DFT results

| crystal | symmetry | system | functional | remark | result |
|---|---|---|---|---|---|
| Mg₂CdZn₂Te₅(1 0 0) slab | I-4m2, tetragonal | 6.7 Å thick layer | HSE06 hybrid DFT | - | γ_surf 0.3 J/m^2 |
| LaScNi₂Sn₂(10-10) slab | P-3m1, trigonal | 15.3 Å thick layer | MS0 | - | DOS near E_F (about ±0.2 eV) 0.653 states/eV per atom |
| UCuSb | P6₃/mmc, hexagonal | Ta-for-U substitution, 1 in every 12 substituted | r2SCAN meta-GGA | doubtful | substitutional energy 2.2 eV |
| SrCaNF(11-20) slab | R3m, rhombohedral | 7.2 Å thick layer | PET-MAD-S 1.6 (machine-learned potential) | - | γ_surf 1.1 J/m^2 |